Calculated properties

| Formula | Space group | Theory | Net magnetic moment [μB/atom] |
|---|---|---|---|
| FeSiV | Amm2, orthorhombic | r2SCAN | 0.00 |